r2SCAN meta-GGA run on amorphous In-Ga-Zn-O (In:Ga:Zn = 3:2:1), O atom (bonded to 1 In and 2 Ga; 2.79 Å from the defect) at an O vacancy holding one H (charge -1; as H on metal; the missing O was bonded to 2 In and 2 Ga; nearest metals Ga at 1.6 Å, Ga at 1.7 Å, In at 2.5 Å, In at 2.9 Å and In at 3.5 Å) (remark: such values missed their lab check; a learned potential made the glass; metals trap two of the electrons, and in HSE06 such forms are almost never as stable as charge +1; includes a lasting rearrangement of the glass) finished: ¹⁷O quadrupole coupling constant (C_Q) = 4.47 MHz, electric field gradient asymmetry parameter = 0.71
HSE06 hybrid DFT run on extra O atom at an interstitial site near the amorphous HfO2/amorphous In2O3 interface, in amorphous In2O3, 1.0 Å from interface 1, coordinated by 1 Hf and 2 In in charge state +2 and by 2 Hf and 2 In in charge state -2 (remark: one site in one model; the glass itself may hold the carrier; the defect moves or rebonds away from this site; not converged with the cell's size; this method missed its lab check) finished: (+2/0) charge transition level above the VBM of amorphous In2O3 = 1.23 eV, energy from the +2/0 transition level up to the amorphous In2O3 CBM = 0.81 eV, (+2/0) charge transition level above the VBM of amorphous HfO2 = 1.51 eV, energy from the +2/0 transition level up to the amorphous HfO2 CBM = 4.04 eV
HSE06 hybrid DFT run on ordered Hf0.5Zr0.5O2 (Pc), aluminum substitutional on zirconium neighboring a tantalum substitutional on hafnium, ordered alloy, lowest-energy configuration for each charge state (remark: the supercell may bias an open shell's anisotropy; a charge isn't stable at this strain; not checked against measurements) finished: change in defect formation energy at +2% biaxial strain in the (001) plane for charge state -1, with the Fermi level at the VBM = 198 meV
HSE06 hybrid DFT run on ferroelectric orthorhombic hafnium(IV) oxide, yttrium substitutional on hafnium neighboring the hydrogen interstitial, minimum-energy configuration at every charge state (remark: the supercell may bias an open shell's anisotropy; not checked against measurements) finished: formation energy relative to the unstrained crystal at -1.5% hydrostatic volume strain, charge +1, Fermi energy at the valence band edge = 181 meV, formation energy relative to the unstrained crystal at +1.5% hydrostatic volume strain, charge +1, Fermi energy at the valence band edge = -182 meV, change in defect formation energy at -2% biaxial strain in the (001) plane for charge state +1, with the Fermi level at the VBM = 316 meV, change in defect formation energy at +2% biaxial strain in the (001) plane for charge state +1, with the Fermi level at the VBM = -279 meV, formation energy change ΔE_form at the VBM for defect charge +1 (uniaxial stress ∥ [100], -1% strain) = 23 meV, formation energy change ΔE_form at the VBM for defect charge +1 (uniaxial stress ∥ [100], +1% strain) = -25 meV